## bare Cu(111), reaction CoCp2 → CoC5H5* + C5H5* (CoCp2 = bis(cyclopentadienyl)cobalt), 0.88 nm² cell, gas at 10 Pa
transition-state theory on r²SCAN+rVV10 results
remark: this method missed its lab check on sticking probabilities; a higher saddle may lie on the way; with estimated vibrations
log10(ν / s⁻¹) of the reaction out of the adsorbed state at 250 °C: 11.8
decadic logarithm of the rate coefficient in s⁻¹ for reaction out of the adsorbed state at 250 °C: -1.6

## bare W(110), reaction Hthd → thd* + H* (by O-H scission; Hthd = 2,2,6,6-tetramethyl-3,5-heptanedione (enol)), 1.48 nm² cell, gas at 10 Pa
transition-state theory on r²SCAN+rVV10 results
remark: this method missed its lab check on sticking probabilities; with estimated vibrations
log10(ν / s⁻¹) of the reaction out of the adsorbed state at 250 °C: 12.9
decadic logarithm of the rate coefficient in s⁻¹ for reaction out of the adsorbed state at 250 °C: 4.9

## pristine Ru(0001), reaction [C2H5S]* + Ru(EtCp)2 → EtCp* + [C2H5S]Ru(EtCp) (Ru(EtCp)2 = bis(ethylcyclopentadienyl)ruthenium) at a full inhibitor layer of ethanethiol (bound by EtSH → C2H5S* + ½ H2; 6.3 per nm²), 1.57 nm² cell, gas at 10 Pa
transition-state theory on r²SCAN+rVV10 results
remark: not checked against measurements; a structure isn't fully relaxed; an inhibitor lifts off the surface, over an unknown barrier; from a constrained structure, not a true saddle; with estimated vibrations
log10(ν / s⁻¹) of the reaction out of the adsorbed state at 250 °C: 12.8
decadic logarithm of the rate coefficient in s⁻¹ for reaction out of the adsorbed state at 250 °C: -42.9

## bare (100) face of TiN, reaction Ru(EtCp)2 → C14H17Ru* + H* (by C-H scission, on the surface's metal atoms; Ru(EtCp)2 = bis(ethylcyclopentadienyl)ruthenium) at a full inhibitor layer of butyltrihydroxysilane (bound by Si(nBu)(OH)3 → SiC4H11O3* + ½ H2; 5.6 per nm²), 1.78 nm² cell, gas at 10 Pa
transition-state theory on r²SCAN+rVV10 results
remark: not checked against measurements; a surface atom is drawn up, over an unknown barrier; from a constrained structure, not a true saddle; its electronic state is in doubt; with estimated vibrations
log10(ν / s⁻¹) of the reaction out of the adsorbed state at 250 °C: 13.5
decadic logarithm of the rate coefficient in s⁻¹ for reaction out of the adsorbed state at 250 °C: -71.0

## Cl-passivated Si(100)-2×1 with each dimer atom bonded to one Cl, reaction B2H6 → B2H5* + H* (opening one of the surface's Si-Si bonds), 1.18 nm² cell, gas at 10 Pa
transition-state theory on r²SCAN+rVV10 results
remark: this method missed its lab check on sticking probabilities; with estimated vibrations
log10(ν / s⁻¹) of the reaction out of the adsorbed state at 250 °C: 11.2
decadic logarithm of the rate coefficient in s⁻¹ for reaction out of the adsorbed state at 250 °C: -12.4

## pristine Mo(110), reaction [C2H3O]* + Ru(EtCp)2 → EtCp* + [C2H3O]Ru(EtCp)* (Ru(EtCp)2 = bis(ethylcyclopentadienyl)ruthenium) at a full inhibitor layer of acetic acid (bound by AcOH → C2H3O* + O* + ½ H2; 3.9 per nm²), 1.54 nm² cell, gas at 10 Pa
transition-state theory on r²SCAN+rVV10 results
remark: not checked against measurements; an unconfirmed saddle; its electronic state is in doubt; with estimated vibrations
log10(ν / s⁻¹) of the reaction out of the adsorbed state at 250 °C: 12.9
decadic logarithm of the rate coefficient in s⁻¹ for reaction out of the adsorbed state at 250 °C: -15.9

## amorphous Si₃N₄ film surface with NH₂ and NH site densities of 4.3 and 4.3 nm⁻², respectively, reaction N-[C6H12BO2]* + MoO2Cl2 → N-MoOCl2(O[C6H12BO2])* at a full inhibitor layer of pinacolborane (bound by HBpin + H* → BC6H12O2* + H2; 1.7 per nm²), 1.16 nm² cell, gas at 10 Pa
transition-state theory on r²SCAN+rVV10 results
remark: not checked against measurements; its edge-sharing tetrahedra may be unusually reactive; one patch of a glass that a learned potential made; the slab has a lower form; with estimated vibrations
log10(ν / s⁻¹) of the reaction out of the adsorbed state at 400 °C: 13.2
decadic logarithm of the rate coefficient in s⁻¹ for reaction out of the adsorbed state at 400 °C: 1.4

## a-HfO₂ slab with 6.7 surface OH per nm², reaction [C6H6N]* + HfCp(NMe2)3 → NMe2* + [C6H6N]Hf(C5H5)(NMe2)2 (HfCp(NMe2)3 = (cyclopentadienyl)tris(dimethylamido)hafnium) at a full inhibitor layer of aniline (bound by aniline + OH* → C6H6N* + H2O; 4.2 per nm²), 1.19 nm² cell, gas at 10 Pa
transition-state theory on r²SCAN+rVV10 results
remark: not checked against measurements; from a constrained structure, not a true saddle; one patch of a glass that a learned potential made; with estimated vibrations
log10(ν / s⁻¹) of the reaction out of the adsorbed state at 250 °C: 8.1
decadic logarithm of the rate coefficient in s⁻¹ for reaction out of the adsorbed state at 250 °C: -25.1

## a-Al₂O₃ slab with 7.2 surface OH per nm², reaction MoCl5 → MoCl4* + Cl* at a full inhibitor layer of benzenethiol (bound by PhSH + OH* → C6H5S* + H2O; 2.7 per nm²), less one molecule per cell,, 1.11 nm² cell, gas at 10 Pa
transition-state theory on r²SCAN+rVV10 results
remark: not checked against measurements; one patch of a glass that a learned potential made; the slab has a lower form; with estimated vibrations
log10(ν / s⁻¹) of the reaction out of the adsorbed state at 400 °C: 13.2
decadic logarithm of the rate coefficient in s⁻¹ for reaction out of the adsorbed state at 400 °C: 7.0

## a-SiO₂ slab with 4.1 surface OH per nm², reaction BuPO3H2 → O2P(OH)Bu* + H* (by O-H scission, opening one of the surface's Si-O bonds; BuPO3H2 = butylphosphonic acid), 1.45 nm² cell, gas at 10 Pa
transition-state theory on r²SCAN+rVV10 results
remark: this method missed its lab check on sticking probabilities; an unconfirmed saddle; one patch of a glass that a learned potential made; the slab has a lower form; with estimated vibrations
log10(ν / s⁻¹) of the reaction out of the adsorbed state at 250 °C: 12.1
decadic logarithm of the rate coefficient in s⁻¹ for reaction out of the adsorbed state at 250 °C: 7.6

## a-TiO₂ slab with 4.1 surface OH per nm², reaction MoCl5 → MoCl4* + Cl* at a full inhibitor layer of butanethiol (bound by BuSH + OH* → C4H9S* + H2O; 2.7 per nm²), less one molecule per cell,, 1.46 nm² cell, gas at 10 Pa
transition-state theory on r²SCAN+rVV10 results
remark: not checked against measurements; from a constrained structure, not a true saddle; one patch of a glass that a learned potential made; the top may be a constrained point on the way into the layer; with estimated vibrations
log10(ν / s⁻¹) of the reaction out of the adsorbed state at 400 °C: 13.2
decadic logarithm of the rate coefficient in s⁻¹ for reaction out of the adsorbed state at 400 °C: 3.4

## a-Ta₂O₅ slab with 4.7 surface OH per nm², reaction Ru(EtCp)2 → Ru(EtCp)* + EtCp* (Ru(EtCp)2 = bis(ethylcyclopentadienyl)ruthenium), 1.27 nm² cell, gas at 10 Pa
transition-state theory on r²SCAN+rVV10 results
remark: this method missed its lab check on sticking probabilities; a lower path may exist; one patch of a glass that a learned potential made; the slab has a lower form; with estimated vibrations
log10(ν / s⁻¹) of the reaction out of the adsorbed state at 250 °C: 11.5
decadic logarithm of the rate coefficient in s⁻¹ for reaction out of the adsorbed state at 250 °C: -17.1